Calculated properties

Compound  Symmetry  System  Functional  Remark  Result
gas-phase dissociative ionization e⁻ + dmamp → (CH3)2NCH2C(O)CH3⁺ + CH3 + 2 e⁻  -  parent molecule: 1-dimethylamino-2-methyl-2-propoxyl radical  CCSD(T)//ωB97X-D3(BJ)  not checked against measurements  thermodynamic threshold energy at 0 K 7.83 eV
amorphous InGaZnO₄ cooled from the melt at 270 K/ps  -  O atom (bonded to 2 In, 1 Ga and 1 Zn at 1.85 to 2.40 Å), quenched structure 8, no defects  LAK on r2SCAN geometries  such values missed their lab check; a learned potential made the glass; the sign means little, as η is near 1  ¹⁷O quadrupole coupling C_Q (eQV_zz/h) -3.49 MHz
Ruddlesden-Popper Sr3Ti2O7 with 1 Pb for Sr in 2 formula units  -  stress-free, space group P1, the ideal Ruddlesden-Popper cell's axes a ≤ b  r2SCAN+rVV10  not checked against measurements; from finite fields, so perhaps 2-3% low  high-frequency dielectric constant along a 5.38; electronic dielectric constant ε_∞ along b 5.33; high-frequency relative permittivity parallel to the c axis 5.19
an adlayer of iPr-amd on Co/Si-terminated CoSi2(110)  -  1.62 nm² cell, iPr-amd: N,N'-diisopropylacetamidinate  rev-vdW-DF2  not checked against measurements  ΔE_f per adsorbate at θ = 0.6 nm⁻² (ref. CH₄(g), NH₃(g), H₂(g)) 5.06 eV; ΔE_f per adsorbate at θ = 1.2 nm⁻² (ref. CH₄(g), NH₃(g), H₂(g)) 5.11 eV; ΔE_f per adsorbate at θ = 1.9 nm⁻² (ref. CH₄(g), NH₃(g), H₂(g)) 5.55 eV
SiHCl(a) → SiH(a) + Cl(a) on the (110) face of CsCl-prototype RuSi terminated by both Ru and Si  -  -  r2SCAN+rVV10//rev-vdW-DF2  not checked against measurements  ΔE_rxn (species adsorbed separately) 0.53 eV
substitutional scandium at the Hf site in the 180° polarization domain wall lying on (100) in Pca2_1 Hf₀.₅Zr₀.₅O₂  -  with the tetragonal pattern reversed and the polar layers in register, cations ordered in planes that alternate along c, charge -1, defect at (0, 0, 0) of the non-polar parent's cell, one defect per 51 Å² of wall  r2SCAN+rVV10  -  shortest bond length of Sc at its most favourable position at the domain wall 2.04 Å; net atomic charge of Sc from Bader analysis, most stable site at the DW 2.12 e; distance from Sc to its nearest bonded neighbour in the preferred domain 2.05 Å; Bader charge of Sc in its preferred domain 2.14 e
amorphous phase of In-Ga-Zn-O with 4:2:3 cation stoichiometry  -  In atom (bonded to 6 O; to 5 O without the defect; 3.79 Å from the defect) at an O vacancy (charge 0; the missing O was bonded to 1 In, 1 Ga and 1 Zn; nearest metals Ga at 1.5 Å, In at 1.7 Å, Zn at 2.3 Å, In at 3.2 Å and Zn at 3.4 Å)  LAK on r2SCAN geometries  such values missed their lab check, which had only other elements; a learned potential made the glass  C_Q(¹¹⁵In) 185 MHz
wurtzite-structure GaN with 16.7% of its cation sites occupied by In  -  (0001) film, equibiaxial strain -3%, one SQS realization (Ga₄₀In₈N₄₈), single polarization domain  DFT (LDA)  not checked against measurements  piezoelectric modulus e33 0.58 C/m²; piezoelectric modulus e31 -0.78 C/m²; piezoelectric modulus e15 -0.51 C/m²; effective piezoelectric stress coefficient e31,f of a clamped film -0.94 C/m²
InAl7N8  Cm  Cd on Al's site, an ordered alloy, on the 2a site with 4 N neighbours at a mean 1.91 Å  DD-RSH-CAM  a lower state may be missing; a further charge may be stable; this method missed its lab check  most positive stable charge state 1 e; lowest value of q among the stable charge states -1 e
gaseous Cu(OAc)2⁺  -  singlet, cation of: bis(acetato)copper  ωB97X-D3(BJ)  -  stockholder (Hirshfeld) charge on Cu 0.83 e; Hirshfeld charge on each acetato ligand 0.08 e
Si dangling bond back-bonded to three Si atoms near the HfO₂/Si(001) interface  -  0.6 Å into the Si from interface 1, the upper (001) face of Si against HfO2, total charge 0, reaction: Si• + H2 → Si-H + H  HISS  one path at one site in one model; the released atom ends up bonded, not free; the same calculation in HSE06 missed its lab check  initial-state energy relative to the isolated neutral dangling bond and gas-phase H₂ 0.31 eV; saddle-point energy relative to the neutral dangling bond and H₂ at infinite separation 1.41 eV; final-state energy, E_FS, with the bare neutral dangling bond and H₂ in the gas phase as the energy zero 0.65 eV; total-energy change from separated reactants to separated products 1.16 eV
second intermediate in the aqueous cleavage of the Si-O bond of SiF3-OAs(OH)2 (a cluster model of arsenic-doped oxide) by HF with H3O⁺  -  3 further explicit waters, etchant at 1 mol/L, its parts already together, associative path; at this point: adduct  B3LYP-D4/C-PCM  -  Si-O bond distance (bond to the leaving group) 1.712 Å